Simulation summary

Task: estimate the r2SCAN result for extra C atom at an interstitial site near the amorphous Al2O3/amorphous InGaZn4O7 interface (5.7 Å into the amorphous InGaZn4O7 from interface 2, bonded to 3 O at charge +4, bonded to 1 In + 2 O at charge +2) (remark: one site in one model; one charge is only metastable; includes a wider rearrangement of the stack; not converged with the cell's size; an unsure charge correction; its depth differs with its charge; the same calculation in HSE06 missed its lab check).
Answer: +4/+3 CTL referenced to the VBM of amorphous InGaZn4O7 3.32 eV

Q: What does TASK give for substitutional Si on an Hf site near the amorphous HfO2/amorphous InGaZn4O7 interface (2.5 Å into the amorphous HfO2 from interface 1, at a site bonded to 7 O) (remark: one site in one model; a metastable level in HSE06; includes a wider rearrangement of the stack; involves a charge at which the stack's own anions bond to each other; not converged with the cell's size; the same calculation in HSE06 missed its lab check)?
A: The +2/+1 CTL referenced to the VBM of amorphous InGaZn4O7 is 0.54 eV.